Calculations on a sheet of TlOCl (space group Pmmn) (2 layers) with HSE06+D3 yield a mean nearest-neighbour distance of 2.327 Å, a thickness between the outermost atoms of 14.21 Å and a mean interlayer d-spacing of 8.407 Å.
Calculations on a (010) slab of Pt₂TiZrSi₂ (space group Pmc2₁) (t_film = 7.4 Å) with r²SCAN yield a mean nearest-neighbour distance of 2.509 Å, a geometric slab thickness excluding atomic radii of 6.079 Å and a minimum interatomic distance of 2.355 Å.